DFT results

titanium dioxide (TiO$_2$) [I4$_1$/amd], anatase, tension in the [110] direction, remaining stresses allowed to relax | DFT (r2SCAN) (remark: past the first instability in r2SCAN) | bond distance r_Ti–O (bond with the largest elongation, ε$_{tensile}$ = 22.5%): 2.082 angstrom | bond distance r_Ti–O (bond with the largest elongation, ε$_{tensile}$ = 25%): 2.105 angstrom | bond distance r_Ti–O (bond with the largest elongation, ε$_{tensile}$ = 27.5%): 2.129 angstrom | bond distance r_Ti–O (bond with the largest elongation, ε$_{tensile}$ = 30%): 2.154 angstrom | bond distance r_Ti–O (bond with the largest elongation, ε$_{tensile}$ = 32.5%): 2.180 angstrom | bond distance r_Ti–O (bond with the largest elongation, ε$_{tensile}$ = 35%): 2.205 angstrom